Computed values

When the reaction GaCl3 → GaCl2* + Cl* at a full inhibitor layer of aniline (bound by aniline + OH* → C6H6N* + H2O; 4.2 per nm²) on amorphous HfO₂ film surface with an areal OH density of 6.7/nm² (1.19 nm² cell) is calculated with optB88-vdW//r2SCAN+rVV10 (remark: not checked against measurements; one patch of a glass that a learned potential made), the reaction energy (from the separated reactants to the adsorbed products) is -0.22 eV.

We ran rev-vdW-DF2//r2SCAN+rVV10 on the reaction Ru(tmm)(CO)3 → Ru(tmm)(CO)2* + CO* (Ru(tmm)(CO)3 = tricarbonyl(trimethylenemethane)ruthenium) at a full inhibitor layer of (dimethylamino)dimethyl(octyl)silane (bound by SiMe2(nOct)(NMe2) → SiC12H28N* + ½ H2; 1.1 per nm²) on bare TiN(100) (1.78 nm² cell) (remark: not checked against measurements; from a constrained structure, not a true saddle; other bonds change too; the top may be a constrained point on the way into the layer) and found that its transition-state energy (relative to the separated reactants) is 0.66 eV, its activation barrier (from the adsorbed state) is 1.08 eV and its shift of the transition-state energy by the inhibitor (inhibited less uninhibited surface, each at its best site) is 0.95 eV.

We ran transition-state theory on r2SCAN+rVV10 on the reaction C2F3O2* + H2O → CF3COOH + OH* at a full inhibitor layer of CF3COOH (bound by CF3COOH + OH* → C2O2F3* + H2O; 3.4 per nm²) on amorphous SiO₂ film surface with an areal OH density of 4.1/nm² (1.45 nm² cell, gas at 10 Pa) (remark: this method missed its lab check on layers' densities and losses; an unconfirmed saddle; one patch of a glass that a learned potential made; the slab has a lower form; with estimated vibrations) and found that its Arrhenius activation energy of the reaction from the adsorbed state (250 °C) is 0.81 eV, its log10 of the prefactor of the reaction from the adsorbed state in s⁻¹ (250 °C) is 14.7, its log10 of the rate constant of the reaction from the adsorbed state in s⁻¹ (250 °C) is 6.9, its log10 of the reverse rate constant in s⁻¹ (250 °C) is 8.6 and its log10 of the reaction probability per collision (250 °C) is -4.1.